{"formula": "Al4Sb3As", "sg": "P-43m", "case": "O on Sb's site, an ordered alloy", "xc": "DD-RSH-CAM", "remark": "spin-orbit coupling matters here, and is left out; this method missed its lab check", "transition level above valence band (+1/-1) [eV]": 0.60, "transition level below conduction band (+1/-1) [eV]": 0.87}
{"formula": "hydroxylated monoclinic HfO2(001), with 7.6 bridging OH per nm², then modified (OH replaced by Br: 3.8 per nm²)", "case": "recoil ejection of HfBr from the surface, kick along the outward normal to the group HfBr as a whole with ligands that it shared with its neighbours, which has 5 Hf-O and 1 Br-Hf bonds to the surface and whose Hf lies 2.60 Å below the highest atom, 1.06 nm² cell at 0 K", "xc": "HSE06 on r²SCAN geometries", "remark": "not checked against measurements", "frozen-atom removal energy (to take neutral HfBr far away with every atom frozen) [eV]": 21.11}
{"formula": "bare Mo(110) surface", "case": "one impact of a neutral 25 eV Kr atom, incident along the normal, on a line that passes 0.87 Å from Mo at the top and 0.84 Å from Mo 2.1 Å below the top, slab at 0 K, at the moment of the greatest force on the projectile", "xc": "r²SCAN+rVV10 on r²SCAN geometries", "remark": "not checked against measurements; one trajectory, not a mean", "potential energy (relative to the slab at rest and the projectile far away) [eV]": 12.10}
{"formula": "GaAs(110), with one OH on each top Ga and one H on each top As", "case": "Ti atom (in Cl3Ti; bonded to 3 Cl, and to O of the surface) of the adsorbed product of the step O-H* + TiCl4 → O-TiCl3* + HCl, coverage 0.74 per nm²", "xc": "r²SCAN ΔSCF on r²SCAN+rVV10 geometries", "remark": "not checked against measurements; the surface is metastable, as it has a lower form; the product may have lower forms; less sure for a transition metal in a compound", "initial-state part of the Ti 2p3/2 shift (relative to Ti bonded to 4 Cl in gaseous TiCl4) [eV]": -0.92}
{"formula": "interstitial hydrogen near the interface between GeO2 and Ge(001)", "case": "7.7 Å into the Ge from interface 2, bonded to 2 Ge at charge +1, bonded to 1 Ge at charge -1", "xc": "HISS", "remark": "one site in one model; its depth differs with its charge; the same calculation in HSE06 missed its lab check", "effective correlation energy U (charge 0) [eV]": -0.17}
{"formula": "PdSi", "sg": "Pnma, no. 62", "case": "free-standing (010) slab, 0.17 nm thick,, 1 atomic layer", "xc": "PBEsol on rescaled r²SCAN geometries", "remark": "as cut, the layer is separate chains rather than a bonded sheet; partly reconstructed from the ideal cut", "density of states at the Fermi level [states/(eV atom)]": 0.910}
{"formula": "bare (0001) surface of α-Al2O3", "case": "C atom (bonded to H, 2 C and N; one of 2 alike) of intact adsorbed SiH3(NiPr2), coverage 0.73 per nm²", "xc": "PBEsol ΔSCF on r²SCAN+rVV10 geometries", "remark": "not checked against measurements; at best metastable, as a reacted form is lower", "core-level C 1s binding-energy shift (relative to C bonded to H, N and 2 C in gaseous SiH3(NiPr2)) [eV]": -0.21}
{"formula": "Si–Ge oxidation by HO2⁻(aq) in SiGe modeled as the SiH2(GeH3)-GeH3 cluster", "case": "6 further explicit waters, etchant at 1 mol/L, multistep oxidation", "xc": "LC-ωPBE-D3(BJ)/SMD//B3LYP-D4", "remark": "this method missed its lab check; the change with temperature is unreliable; ωB97M-V's barriers for Ge and SiGe are far above those from measured etch rates", "log10 of the Eyring rate per bond in s⁻¹ (80 °C, 1 mol/L of etchant)": -1.4}
{"formula": "a-In-Ga-O (cation ratio In:Ga = 1:5)", "case": "Ga atom (bonded to 6 O; to 5 O without the defect; 2.62 Å from the defect) at an O vacancy holding two H (charge +2; as one H on metal and a hydroxyl; the missing O was bonded to 1 In and 2 Ga; nearest metals Ga at 1.8 Å, Ga at 1.9 Å, In at 2.5 Å, Ga at 3.2 Å and Ga at 3.6 Å)", "xc": "HSE06 on r²SCAN geometries", "remark": "such values missed their lab check; a learned potential made the glass", "quadrupole coupling C_Q of ⁷¹Ga [MHz]": 14.8}
{"formula": "gas-phase dissociative ionization e⁻ + B(NMe2)2 → B(NMe2) + NMe2⁺ (rearranged) + 2 e⁻", "xc": "r²SCAN-D4//ωB97X-D3(BJ)", "remark": "not checked against measurements", "thermochemical threshold energy at 0 K [eV]": 9.42}
{"formula": "interstitial H in amorphous In-Sn-Zn oxide (In:Sn:Zn = 4:1:1)", "case": "150-atom sample no. 2, Fermi level at the conduction band minimum, against ½H2", "xc": "HSE06 (relaxed in HSE06)", "remark": "a learned potential made the glass; the activation energy is too high, to judge by measurements on In-Ga-Zn oxides", "lowest formation energy plus long-range migration barrier (charge +1) [eV]": -0.37}
{"formula": "cyclo[CCHCHCHCHCH]* + O* → cyclo[CCCHCHCHCH]* + OH* on Rh(100)", "xc": "harmonic transition-state theory on r²SCAN+rVV10//rev-vdW-DF2", "remark": "the same calculation in rev-vdW-DF2 missed its lab check on barriers", "log10 of the forward rate constant in s⁻¹ (200 °C, per site at unit coverages)": 3.1, "log10 of the forward rate constant in s⁻¹ (300 °C, per site at unit coverages)": 4.8, "log10 of the forward rate constant in s⁻¹ (400 °C, per site at unit coverages)": 6.0, "log10 of the backward rate constant in s⁻¹ (300 °C, per site at unit coverages)": 4.5}
{"formula": "diamond (C)", "case": "substitutional W impurity (WC), charge 0, spin 1, about Td symmetry, nucleus: C with 4 C at 1.53 to 1.55 Å, 4.38 Å from the atom with the most spin, mean of 12 alike", "xc": "HSE06", "principal ¹³C hyperfine value (smallest in size) [MHz]": 0.70, "principal ¹³C hyperfine value (middle in size) [MHz]": 0.72, "principal ¹³C hyperfine value (largest in size) [MHz]": 1.38, "core-polarization part of the isotropic ¹³C hyperfine coupling [MHz]": 0.02}
{"formula": "Ru", "sg": "Fm-3m", "case": "in hydrostatic tension", "xc": "r2SCAN", "remark": "run without spin, though a magnetic state lies lower at the highest stress; past the first instability in r2SCAN", "shortest Ru-Ru distance (among the unstrained crystal's neighbours, at the highest stress) [Å]": 3.05, "longest Ru-Ru distance (among the unstrained crystal's neighbours, at the highest stress) [Å]": 3.05}
{"formula": "a-In-Zn-O (cation ratio In:Zn = 1:1)", "case": "H atom (neighbours In at 1.76 Å (which has 3 O), Zn at 2.09 Å (4 O); nearest O at 2.40 and 2.58 Å) at an O vacancy with one H 2.7 Å away (charge 0; as H on metal; the missing O was bonded to 2 In and 1 Zn; the metals nearest to the vacant site are In at 1.7 Å, Zn at 2.1 Å, In at 2.2 Å, In at 3.1 Å and Zn at 3.7 Å)", "xc": "r2SCAN", "remark": "a learned potential made the glass; this form is never the stable one in HSE06", "net s spin on the atom (in its PAW sphere) [electrons]": 0.062}
{"formula": "oxygen-transfer redox reaction Ir(CH2CHCH2)(CO)3(g) + N2O(g) → IrO(CH2CHCH2)(CO)3(g) + N2(g)", "xc": "r²SCAN-D4//ωB97X-D3(BJ)", "remark": "the same calculation in ωB97M-V missed its lab check on activation energies; a far lower saddle may exist", "transition-state enthalpy at 298 K (relative to the separated reactants, singlet path, step 2 of 2) [kJ/mol]": 5.5}
{"formula": "gas-phase oxygen transfer Mo(EtCp)2 + N2O → MoO(EtCp)2 + N2", "xc": "PW6B95-D3(BJ)//ωB97X-D3(BJ)", "remark": "the same calculation in ωB97M-V missed its lab check on activation energies; a far lower saddle may exist", "activation enthalpy at 298 K (from separated reactants, triplet path) [kJ/mol]": -10.4}
{"formula": "bare Ir(111) surface", "case": "band of the symmetric Ir-C stretch of C bonded to three Ir and O (mixed with the skeletal bend at Ir bonded to C and 9 Ir; skeletal bend at Ir bonded to C, Co and 9 Ir; one mode per cell) at the reacting site after the step CoCp(CO)2 → Co(C5H5)(CO)* + CO*, 1.0 nm² cell", "xc": "PBEsol", "remark": "not checked against measurements; the product may have lower forms", "infrared intensity (per cell, field normal to the surface) [km/mol]": 0.1}
{"formula": "monoclinic Ga2O3", "case": "pair made of an O-site vacancy and Al replacing Ga (VO–AlGa), on the O site with 3 Ga neighbours at a mean 1.91 Å and the Ga site with 6 O neighbours at a mean 2.00 Å, net spin 0 μB at charge +2 and 1 μB at charge +1, in a metastable form at charge +2", "xc": "r²SCAN + one-dimensional multiphonon theory with HSE06 coupling", "remark": "one charge is never the lowest (negative U); the pair isn't bound at some charges; one vibration describes it poorly; from an extrapolated curve; other routes probably dominate; such values missed their lab check badly, and real capture can be far faster", "direct multiphonon capture cross-section at 300 K (electron capture at charge +2) [cm²]": 2.2e-16}
{"formula": "W2C", "sg": "P-31m, no. 162", "case": "vanadium interstitial migration", "xc": "PBEsol on r²SCAN geometries", "remark": "not checked against measurements", "migration barrier (within the (001) plane) [eV]": 1.26, "migration barrier (in all three dimensions) [eV]": 2.20, "solution energy at the highest saddle (against bulk V) [eV]": 5.16}
{"formula": "(110)-oriented silicon in which every top surface atom carries one F atom", "case": "etch step F2(g) → F (on the site's neighbour Si) + F (on the site's own Si), with the surface's Si-Si parted (the first reaction of F2 near the Si-Si back bond of (*Si)(*SiF)2SiF), 1.25 nm² cell", "xc": "transition-state theory on r²SCAN+rVV10", "remark": "this method missed its lab check on barriers; another bond may react more easily", "log10 of the rate of crossing the barrier in s⁻¹ (from the gas at 1 Torr, per free site, 25 °C)": 3.4, "log10 of the rate of crossing the barrier in s⁻¹ (from the gas at 1 Torr, per free site, 250 °C)": 3.5, "log10 of the rate of crossing the barrier in s⁻¹ (from the gas at 1 Torr, per free site, 600 °C)": 3.7, "log10 of the rate constant of crossing the barrier in s⁻¹ (from the adsorbed state, 25 °C)": 10.3, "log10 of the rate constant of crossing the barrier in s⁻¹ (from the adsorbed state, 250 °C)": 11.1}
{"formula": "bare anatase TiO2(101)", "case": "reaction SiH3(NiPr2) → SiH3* + NiPr2* (dissociative adsorption), 1.16 nm² cell", "xc": "rev-vdW-DF2//r²SCAN+rVV10", "remark": "not checked against measurements", "adsorption energy before reaction (negative if bound) [eV]": -0.74, "reaction energy (from the separated reactants to the product) [eV]": -0.83, "reaction energy (from the separated reactants to the product, at the best site found) [eV]": -0.91}
{"formula": "a-Ga-Zn-O (cation ratio Ga:Zn = 2:1)", "case": "Zn atom (bonded to 4 O; 3.44 Å from the defect) at an O vacancy (charge 0; the missing O was bonded to 2 Ga and 1 Zn; nearest metals Ga at 1.6 Å, Zn at 1.8 Å, Ga at 2.3 Å, Ga at 2.5 Å and Zn at 3.4 Å)", "xc": "r2SCAN", "remark": "such values missed their lab check; a learned potential made the glass", "quadrupole coupling C_Q of ⁶⁷Zn [MHz]": -24.3, "field-gradient asymmetry η": 0.39}
{"formula": "amorphous Ga-Zn oxide (Ga:Zn = 1:2)", "case": "Zn atom (bonded to 4 O at 1.95 to 2.02 Å), defect-free, quenched sample 6", "xc": "HSE06 on r²SCAN geometries", "remark": "such values missed their lab check; a learned potential made the glass", "quadrupole coupling C_Q of ⁶⁷Zn [MHz]": 22.1}